Calculated properties

Na11Hg2Cd2 [Cmm2] was studied in r2SCAN meta-GGA, where its energy width of the hyperbolic regime equals 0.00 eV, its chroma C* equals 5, its CIE L* equals 91, its a* value equals 0.00, its yellowness (b*) equals 5 and its smallest principal value of ħω_p equals 3.93 eV. Sr2Mg2Rh [P4/nmm] was studied in r2SCAN meta-GGA, where its energy width of the hyperbolic regime equals 0.00 eV, its chroma C* equals 10, its CIE L* equals 83, its a* value equals -5, its yellowness (b*) equals 8 and its smallest principal value of ħω_p equals 2.59 eV. ScPtGe [Pnma, No. 62] was studied in r2SCAN meta-GGA, where its energy width of the hyperbolic regime equals 0.00 eV, its chroma C* equals 2, its CIE L* equals 71, its a* value equals 2, its yellowness (b*) equals -1 and its smallest principal value of ħω_p equals 3.42 eV. Within r2SCAN meta-GGA, ScGa₃Al₂ [P3̄m1, No. 164] is found to have an energy width of the hyperbolic regime of 0.00 eV, a chroma C* of 0.00, a CIE L* of 90, an a* value of 0.00, a yellowness (b*) of 0.00 and a smallest principal value of ħω_p of 4.22 eV. Within r2SCAN meta-GGA, alpha-ThSi₂ is found to have an energy width of the hyperbolic regime of 0.00 eV, a chroma C* of 8, a CIE L* of 83, an a* value of 4, a yellowness (b*) of 7 and a smallest principal value of ħω_p of 5.50 eV. Lu₂NiSn₆ [Cmmm, No. 65] was studied in r2SCAN meta-GGA, where its energy width of the hyperbolic regime equals 0.00 eV, its chroma C* equals 4, its CIE L* equals 83, its a* value equals 0.00, its yellowness (b*) equals 4 and its smallest principal value of ħω_p equals 3.51 eV. Pd₂Cu₂Zn₃Sn [R3̄m, No. 166] was studied in r2SCAN+rVV10, where its energy width of the hyperbolic regime equals 0.00 eV, its chroma C* equals 18, its CIE L* equals 78, its a* value equals 13, its yellowness (b*) equals 13 and its smallest principal value of ħω_p equals 7.76 eV. Within r2SCAN meta-GGA, ThGe₂ [Cmcm, No. 63] is found to have an energy width of the hyperbolic regime of 0.00 eV, a chroma C* of 1, a CIE L* of 77, an a* value of 0.00, a yellowness (b*) of 1 and a smallest principal value of ħω_p of 2.00 eV. Within r2SCAN meta-GGA, Au₃Cd [I4/mmm, No. 139] is found to have an energy width of the hyperbolic regime of 0.00 eV, a chroma C* of 14, a CIE L* of 87, an a* value of 4, a yellowness (b*) of 14 and a smallest principal value of ħω_p of 6.58 eV. Within r2SCAN meta-GGA, ThRh₃C [Pm3̄m, No. 221] is found to have an energy width of the hyperbolic regime of 0.00 eV, a chroma C* of 6, a CIE L* of 73, an a* value of -3, a yellowness (b*) of -5 and a smallest principal value of ħω_p of 3.37 eV. Within r2SCAN+rVV10, BaZnSbF [P4/nmm, No. 129] is found to have an energy width of the hyperbolic regime of 0.04 eV, a chroma C* of 12, a CIE L* of 65, an a* value of 3, a yellowness (b*) of -11 and a flat-surface solar absorptance of 69 %. LiNiSb [P-43m] was studied in r2SCAN meta-GGA, where its energy width of the hyperbolic regime equals 0.00 eV, its chroma C* equals 24, its CIE L* equals 73, its a* value equals 6, its yellowness (b*) equals 24 and its smallest principal value of ħω_p equals 3.92 eV.